DFT results

BInTaTi2 (space group P4/mmm, tetragonal) was studied in PET-OMat-S (machine-learned potential), where its c44 equals 52.52 GPa, its Hill-averaged Poisson ratio equals 0.283, its polycrystalline longitudinal sound velocity equals 5.431 km s⁻¹, its transverse sound velocity vt of the polycrystalline aggregate equals 2.987 km s⁻¹ and its Debye temperature (elastic) equals 389.6 K.

Within MACE-MPA-0+D3(BJ) (machine-learned potential), H2HfSe (space group R-3m, rhombohedral) is found to have a c44 of 19.27 GPa and a Hill-averaged Poisson ratio of 0.228.

AsCs4Na2P (space group P-6m2, hexagonal) was studied in PET-OMat-S+D3(BJ) (machine-learned potential), where its c44 equals 10.03 GPa, its Hill-averaged Poisson ratio equals 0.230, its polycrystalline longitudinal sound velocity equals 2.430 km s⁻¹, its transverse sound velocity vt of the polycrystalline aggregate equals 1.439 km s⁻¹ and its Debye temperature (elastic) equals 139.8 K.

NaAlSnSe4 (space group I-4) was studied in DFT-PBEsol, where its c44 equals 11.98 GPa, its Hill-averaged Poisson ratio equals 0.301, its polycrystalline longitudinal sound velocity equals 2.714 km s⁻¹, its transverse sound velocity vt of the polycrystalline aggregate equals 1.447 km s⁻¹ and its Debye temperature (elastic) equals 157.2 K.

Al4NiPtRh2 (space group R-3m, rhombohedral) was studied in MACE-MPA-0 (machine-learned potential) (remark: doubtful: the cell is unstable against strain in DFT), where its c44 equals 44.65 GPa, its Hill-averaged Poisson ratio equals 0.376, its polycrystalline longitudinal sound velocity equals 5.431 km s⁻¹, its transverse sound velocity vt of the polycrystalline aggregate equals 2.422 km s⁻¹ and its Debye temperature (elastic) equals 341.7 K.

Au3Bi2CsNa2 (space group R-3m, rhombohedral) was studied in DFT-PBEsol (remark: doubtful: it relaxed to a cell whose proportions differ from the given one's by over 8%), where its c44 equals 20.55 GPa, its Hill-averaged Poisson ratio equals 0.264, its polycrystalline longitudinal sound velocity equals 2.043 km s⁻¹, its transverse sound velocity vt of the polycrystalline aggregate equals 1.157 km s⁻¹ and its Debye temperature (elastic) equals 125.5 K.

CdHg2O5Zn2 (space group R3m, rhombohedral) was studied in SevenNet-0 (machine-learned potential), where its c44 equals 13.83 GPa, its Hill-averaged Poisson ratio equals 0.409, its polycrystalline longitudinal sound velocity equals 4.019 km s⁻¹, its transverse sound velocity vt of the polycrystalline aggregate equals 1.576 km s⁻¹ and its Debye temperature (elastic) equals 213.2 K.

Within MACE-MPA-0 (machine-learned potential), AgCuSn4 (space group P4/mmm, tetragonal) is found to have a c44 of 5.76 GPa, a Hill-averaged Poisson ratio of 0.415, a polycrystalline longitudinal sound velocity of 3.148 km s⁻¹, a transverse sound velocity vt of the polycrystalline aggregate of 1.201 km s⁻¹ and a Debye temperature (elastic) of 138.7 K.

AsLuNi (space group P63/mmc, hexagonal) was studied in DFT-r2SCAN, where its c44 equals 53.66 GPa, its Hill-averaged Poisson ratio equals 0.306, its polycrystalline longitudinal sound velocity equals 4.446 km s⁻¹, its transverse sound velocity vt of the polycrystalline aggregate equals 2.352 km s⁻¹ and its Debye temperature (elastic) equals 303.6 K.

K2NaNbO4 (space group I-4) was studied in MACE-MPA-0 (machine-learned potential), where its c44 equals 19.83 GPa, its Hill-averaged Poisson ratio equals 0.330, its polycrystalline longitudinal sound velocity equals 4.304 km s⁻¹, its transverse sound velocity vt of the polycrystalline aggregate equals 2.167 km s⁻¹ and its Debye temperature (elastic) equals 266.2 K.

AgAlSe4Si (space group I-4, tetragonal) was studied in PET-OMAD-S (machine-learned potential), where its c44 equals 27.46 GPa, its max. Γ phonon freq. (computed cell) equals 416.1 cm-1, its Hill-averaged Poisson ratio equals 0.270, its polycrystalline longitudinal sound velocity equals 3.645 km s⁻¹, its transverse sound velocity vt of the polycrystalline aggregate equals 2.046 km s⁻¹ and its Debye temperature (elastic) equals 236.0 K.

Within SevenNet-0 (machine-learned potential), O6PSbSr (space group P312, trigonal) is found to have a c44 of 41.02 GPa, a Hill-averaged Poisson ratio of 0.297, a polycrystalline longitudinal sound velocity of 6.039 km s⁻¹, a transverse sound velocity vt of the polycrystalline aggregate of 3.247 km s⁻¹ and a Debye temperature (elastic) of 458.2 K.

Within PET-MAD-S 1.6 (machine-learned potential), Rh2ZnAl (space group P4/mmm) is found to have a c44 of 110.0 GPa, a Hill-averaged Poisson ratio of 0.267, a polycrystalline longitudinal sound velocity of 5.812 km s⁻¹, a transverse sound velocity vt of the polycrystalline aggregate of 3.279 km s⁻¹ and a Debye temperature (elastic) of 458.5 K.

Within PET-OMat-S (machine-learned potential), K4CdBi2 (space group R-3m) is found to have a c44 of 3.51 GPa, a Hill-averaged Poisson ratio of 0.265, a polycrystalline longitudinal sound velocity of 2.246 km s⁻¹, a transverse sound velocity vt of the polycrystalline aggregate of 1.270 km s⁻¹ and a Debye temperature (elastic) of 115.1 K.

C2CdN4Zn (space group R-3m, rhombohedral) (superlattice with a 1 + 1 repeat) was studied in PET-OMat-S (machine-learned potential), where its c44 equals 16.24 GPa, its Hill-averaged Poisson ratio equals 0.380, its polycrystalline longitudinal sound velocity equals 5.454 km s⁻¹, its transverse sound velocity vt of the polycrystalline aggregate equals 2.401 km s⁻¹ and its Debye temperature (elastic) equals 348.6 K.

Within DFT-PBEsol, CoNbSi (space group F-43m, cubic) is found to have a c44 of 113.4 GPa, a Hill-averaged Poisson ratio of 0.270, a polycrystalline longitudinal sound velocity of 7.234 km s⁻¹, a transverse sound velocity vt of the polycrystalline aggregate of 4.062 km s⁻¹ and a Debye temperature (elastic) of 553.1 K.

CdS5Sn4 (space group I4, tetragonal) was studied in SevenNet-l3i5 (machine-learned potential), where its c44 equals 4.88 GPa, its Hill-averaged Poisson ratio equals 0.333, its polycrystalline longitudinal sound velocity equals 3.302 km s⁻¹, its transverse sound velocity vt of the polycrystalline aggregate equals 1.651 km s⁻¹ and its Debye temperature (elastic) equals 189.4 K.

NbMn (space group Pm-3m) was studied in DFT-HSE06, where its c44 equals 101.2 GPa, its Hill-averaged Poisson ratio equals 0.270, its polycrystalline longitudinal sound velocity equals 6.825 km s⁻¹, its transverse sound velocity vt of the polycrystalline aggregate equals 3.832 km s⁻¹ and its Debye temperature (elastic) equals 525.7 K.

Within DFT-PBEsol, Al2As2Ca (space group R-3m, rhombohedral) is found to have a c44 of 37.65 GPa, a Hill-averaged Poisson ratio of 0.234, a polycrystalline longitudinal sound velocity of 5.701 km s⁻¹, a transverse sound velocity vt of the polycrystalline aggregate of 3.359 km s⁻¹ and a Debye temperature (elastic) of 390.2 K.

Within DFT-PBEsol, Al3Ca3Ge2Pd (space group P-62m, hexagonal) is found to have a c44 of 67.64 GPa, a Hill-averaged Poisson ratio of 0.217, a polycrystalline longitudinal sound velocity of 5.736 km s⁻¹, a transverse sound velocity vt of the polycrystalline aggregate of 3.448 km s⁻¹ and a Debye temperature (elastic) of 418.6 K.

Within SevenNet-l3i5 (machine-learned potential), IrInO4 (space group I41md) is found to have a c44 of 64.14 GPa, a Hill-averaged Poisson ratio of 0.370, a polycrystalline longitudinal sound velocity of 5.590 km s⁻¹, a transverse sound velocity vt of the polycrystalline aggregate of 2.540 km s⁻¹ and a Debye temperature (elastic) of 370.2 K.

Cs2ZnCl5 (space group P4/mmm) was studied in SevenNet-l3i5 (machine-learned potential), where its c44 equals 5.29 GPa, its max. Γ phonon freq. (computed cell) equals 188.0 cm-1, its Hill-averaged Poisson ratio equals 0.319, its polycrystalline longitudinal sound velocity equals 2.228 km s⁻¹, its transverse sound velocity vt of the polycrystalline aggregate equals 1.148 km s⁻¹ and its Debye temperature (elastic) equals 116.6 K.

Ni2CuSn (space group I4/mmm) was studied in PET-OMat-S (machine-learned potential), where its c44 equals 78.97 GPa, its Hill-averaged Poisson ratio equals 0.361, its polycrystalline longitudinal sound velocity equals 4.740 km s⁻¹, its transverse sound velocity vt of the polycrystalline aggregate equals 2.212 km s⁻¹ and its Debye temperature (elastic) equals 313.1 K.

Within PET-OMat-S (machine-learned potential), BaCaCu2P2 (space group P-3m1, trigonal) is found to have a c44 of 38.17 GPa, a Hill-averaged Poisson ratio of 0.222, a polycrystalline longitudinal sound velocity of 5.053 km s⁻¹, a transverse sound velocity vt of the polycrystalline aggregate of 3.022 km s⁻¹ and a Debye temperature (elastic) of 361.0 K.